HSEsol run on MgS2 [R-3m, no. 166] finished: computed minimum direct band gap = 2.16 eV, volumetric mass density = 2.44 g/cm3, energy above the convex hull of competing phases = 121 meV atom⁻¹
r2SCAN run on C15 LuFe2 [Fd-3m] finished: volume per atom = 15.6 Å^3/atom
r2SCAN run on Cs2(AsF6)F [R-3] finished: volume per atom = 20.0 Å^3/atom
r²SCAN+rVV10 run on Pd2AgTe [Fm-3m] finished: magnetization M = 0.00 μB per atom